Simulation summary

Crystal	Space group	Case	Theory	Result
cubic Sc3BiO	Pm-3m	-	PBEsol	electronic DOS in a window of about ±0.2 eV centered on the Fermi energy 1.119 states/eV per atom
tetragonal Mg2AuAlTe4	I-42m	-	MACE-MPA-0 (machine-learned potential)	volume per atom 33 Å^3/atom
tetragonal Sr2NiO2Cl2	I4/mmm	spins alternating (001) planes	r2SCAN	magnetic moment per atom 0.0 μB/atom
Nb6V	C2/m	-	r2SCAN	calculated E_gap 0.0 eV